Simulation summary

formula; symmetry; system; method; remark; result
intermetallic PdAuSn₈; C222; -; DFT (PBE); doubtful; density of states within about 0.2 eV of the Fermi level 0.438 states/eV per atom
ZnAl6; R-3m; neutral N interstitial, 28-atom cell; DFT (PBE); -; largest shift of a host atom 0.153 Å
Hf4TiN5; I4/mmm; neutral Hf vacancy (site 2 of 2), 50-atom cell; DFT (PBEsol); -; "mean outward shift of the defect site's first shell of neighbours 0.070 Å; largest shift of a host atom 0.154 Å"
InAl₂GaAsPSb₂; Cm; -; PBE+D3; -; energy of formation -0.25 eV/atom
(112̄0)-oriented SnGeSi surface; P3m1; d_slab = 8.3 Å, hydrogen termination; DFT (PBE); -; theoretical smallest direct gap 1.305 eV
intermetallic Pt₂CuAl₆; P3̄m1; -; PET-MAD-S 1.6 (machine-learned potential); -; energy of formation -0.70 eV/atom
Ga₄As₃N; P4̄3m; neutral gallium vacancy defect (VGa), relative to the pure elements, supercell of 32 atoms; AM05; doubtful: it includes the strain energy of another functional's geometry; defect formation energy 2.46 eV
(0001)-oriented C40 VSi₂ surface; P6₄22; film 4.2 angstroms in thickness; DFT (PBEsol); -; density of states within about 0.2 eV of the Fermi level 0.781 states/eV per atom
(110)-oriented intermetallic RuCuAl₂ surface; Cmme; film 8.7 angstroms in thickness; DFT (PBEsol); doubtful: it includes the strain energy of another functional's geometry; surface energy 1.88 J/m2
Ti3Co2NiGe3; Amm2; -; DFT (PBE); -; net moment 0.10 μB/atom
platinum indium phosphide Pt₅InP; P4/mmm; neutral phosphorus vacancy defect (VP), calculated in a cell of 28 atoms; DFT (PBE); doubtful; density of states within about 0.4 eV of the Fermi level 0.503 states/eV per atom
BPS₄; I222; neutral boron vacancy defect (VB), 36-atom simulation cell, +2.4% equibiaxial strain parallel to (001); r2SCAN+D3(BJ); -; "net spin moment of the cell 2.963 μB; largest spin moment on one atom 0.328 μB"
C15 HfFe₂; Fd3̄m; -; DFT (PBE); -; "density of states within about 0.4 eV of the Fermi level 0.791 states/eV per atom; spin polarisation near the Fermi level -7.56 %; largest spin moment on one atom 1.915 μB"
tungsten molybdenum selenide WMoSe₄; P6̄m2; neutral molybdenum vacancy defect (VMo), relative to the pure elements, supercell of 24 atoms; SevenNet-l3i5+D3(BJ) (machine-learned potential); -; defect formation energy 3.66 eV
tin germanide SnGe₉; Cm; -; DFT (PBEsol); -; density of states within about 0.4 eV of the Fermi level 0.066 states/eV per atom
Mo2S2SeTe; P3m1; Bi substituting for Se (site 1 of 2), 1 in 6; rVV10; -; "lattice constant a 3.347 Å; lattice constant c 26.34 Å; mean distance from the doped site to its 3 nearest neighbours 2.908 Å; change in volume per atom 1.176 %"